First-principles data

Calculations on Ti4Y2LaN8 [I4/mmm] with r2SCAN yield an atomic volume of 13.2 Å^3/atom.
Calculations on GaCo2F7 [C2221] with r²SCAN+U yield a largest atom-resolved magnetic moment of 2.64 Bohr magnetons, a μ_0M_s of 0.00 T and a magnetic energy difference ΔE = E_other − EFM (lowest-energy other order) of -9 meV per magnetic atom.
With PBEsol+DMFT at 600 K with a fixed double counting, paramagnetic, we obtain for BiIn2V9 [P-3c1] (double counting: fixed, bands: pbesol, kelvin: 600) a paramagnetic DMFT band gap of 0.0 eV, a DMFT mass enhancement 1/Z of 1.58, a DMFT Sommerfeld coefficient per mole of formula units of 81.2 mJ/(mol K²), a largest dynamically screened local magnetic moment along a single axis in the paramagnetic phase (DMFT) of 0.62 Bohr magnetons and a largest unscreened (instantaneous) local moment along one axis within DMFT of 2.07 Bohr magnetons.
With r²SCAN+rVV10, we obtain for PdHf2O6 [P321] an enthalpy of formation of -2.69 eV/atom.
Calculations on the (001) surface of MnSeO3 [Pnma] with r²SCAN+U yield an ionization energy of 6.00 eV.
Calculations on Y8Si [P21/c] (spin-paired calculation) with r2SCAN yield an atomic volume of 31.5 Å^3/atom.
With r2SCAN, we obtain for the SrCsI3 (101) surface [Pnma] an ionization energy of 6.04 eV.
With r²SCAN+U, we obtain for TiMnNi2O6 [R3] an atomic volume of 9.7 Å^3/atom.
Calculations on MgSi2Se5 [C2/m] with r²SCAN+rVV10 yield a calculated Eg (direct) of 2.63 eV.
With r2SCAN, we obtain for Mn3C2 [Cmcm] an enthalpy of formation of 0.03 eV/atom.
With r²SCAN+U, we obtain for FeMnNaO3 [P1] an enthalpy of formation of -1.77 eV/atom.
With HSE06, we obtain for MgTiO2 [R3m] an enthalpy of formation of -2.62 eV/atom.